| Formula | Space group | Functional | Calculated direct band gap [eV] | Calculated band gap in the presence of spin-orbit coupling [eV] |
|---|---|---|---|---|
| MgPtCm2O6 | No. 14 | DFT-HSE06 | 3.82 | 3.66 |